Calculated properties

A nearest-neighbor N_As–Si_Ga pair in gallium(III) arsenide (GaAs) (charge state -1) was studied in DFT (r2SCAN), where its average Bader charge of 2 As atoms 4.2 Å from the defect center equals -0.67 e, its average Bader charge of 2 As atoms 4.4 Å from the defect center equals -0.67 e, its average Bader charge of 2 Ga atoms 4.8 Å from the defect center equals 0.66 e and its Bader effective charge of an individual Ga atom at a distance of 4.9 Å from the defect center equals 0.64 e.
Within PBEsol ΔSCF on r2SCAN+rVV10 geometries, a C atom (bonded to 3 F and C; C-F 1.33 to 1.38 Å, C-C 1.51 Å) of intact adsorbed hexafluoroacetylacetone (enol) on amorphous HfO2 bearing 6.7 OH groups per square nanometer (0.84 nm⁻² coverage) (remark: not checked against measurements; one small patch, and a learned potential made the glass; at best metastable, as a reacted form is lower; a bond of the surface opens; less sure, as electrons probably drifted into a level that the hole pulls down) is found to have a C 1s core-level shift with respect to the C atom of gaseous hexafluoroacetylacetone that is bonded to 3 F and C and lies 1.32, 1.34, 1.35 and 1.54 Å from its heavy neighbours of -1.33 eV.
the reaction AlHCl* → AlH* + Cl* on Ru(0001) was studied in rev-vdW-DF2 (remark: this method missed its lab check), where its transition-state energy relative to the adsorbed reactant equals 0.62 eV.
The reaction Al-O + H2 → Al-H + H-O of one molecule with one Al-O bond in amorphous Al2O3 (at one 1.78 Å bond picked as typical, with the attacked Al bonded to 5 O, and the leaving O to 3 Al at angles of 129° and 136° to the bond, in the product) was studied in r2SCAN+rVV10 (remark: a learned potential made the glass; other bonds change too; the attacked bond doesn't fully break), where its q_Bader(attacked Al) equals 2.48 e, its net Bader charge on the departing O equals -1.56 e, its net atomic charge of the molecule's attacking H from Bader analysis equals -0.77 e and its Bader effective charge of the H atom that undergoes transfer equals 0.65 e.
Within HSE06 band edges on the r2SCAN+rVV10 line-up, a shorted metal-ferroelectric-metal structure of Pca2_1 Hf0.5Zr0.5O2(001) with Mo(110) as top and bottom electrodes (8 cation planes thick, ordered alloy, bcc Mo strained to fit the film, abrupt single-domain model, polarization counted from cubic fluorite, with Nb in place of all the outermost cations and 1/2 O added for each outermost cation at its top interface, polarized toward the top interface) (remark: this method missed its lab check) is found to have a conduction-band offset from the electrode Fermi level (P away from the interface) of 2.10 eV, a Schottky barrier for electrons ΦBn (P toward the contact) of 2.06 eV, a Schottky barrier for holes ΦBp (P away from the contact) of 3.66 eV and a Φp (P pointing toward the interface) of 3.70 eV.
Within DD-r2SCAN, S_O in IGZO (InGaZnO4) (P2/m) (with an ordered cation distribution, O site with local environment 2 Ga + 2 Zn, mean neighbour distance 1.99 Å, net spin moment 1 μB when the charge is +3 and 0 μB when it is +2, in a metastable geometry when it is +3) (remark: one charge is never the lowest (negative U); an unsure charge correction; such barriers missed their lab check, and real ones can be far lower) is found to have a classical barrier to electron trapping by the defect in charge state +3, from configuration-coordinate curves of 1.82 eV, a Marcus barrier height for electron trapping at the defect with charge +3 of 1.41 eV, a hole capture barrier Eb (classical, CCD, initial charge state q = +2) of 0.03 eV and a Marcus-theory energy barrier to hole capture, initial charge +2 of 0.04 eV.
the gas-phase dissociative electron attachment e⁻ + PCl2(NHMe) → PCl2 + NHMe⁻ was studied in PBE0-D3(BJ)//ωB97X-D3(BJ) (remark: not checked against measurements), where its thermodynamic threshold energy at 0 K equals 2.91 eV.
the reaction SiN(C(CH3)(NCH3))(CH3)* → Me-amd* + Si* on Ir(111) (Me-amd: N,N'-dimethylacetamidinate) was studied in rev-vdW-DF2 (remark: this method missed its lab check), where its transition-state energy relative to the adsorbed reactant equals 0.10 eV.